First-principles data

According to r²SCAN, Ta at the Rh(111)/β-Si$_3$N$_4$(0001) coincidence interface (areal solute density 1/1.56 nm⁻², commensurate 25:3 surface cells, θ = 30°, ε(Si$_3$N$_4$) = 2%, 2%) (remark: not checked against measurements; an idealized interface, with no sites tried inside the Si3N4; the host has moments that may be an artifact; the fracture surfaces are metastable; includes a transfer of charge that parted faces wouldn't have) has a surface segregation energy, substitutional solute in bulk Rh to the Si$_3$N$_4$ fracture surface, negative if bound of 2.34 eV.

At the r²SCAN level, fcc Rh symmetric tilt Σ5 (310)/[001] GB with Mg solute (1 solute atom per 0.91 nm²) (remark: not checked against measurements) shows a surface segregation energy from a substitutional site in bulk Rh, solute left at its as-cleaved site (negative if bound) of -0.68 eV.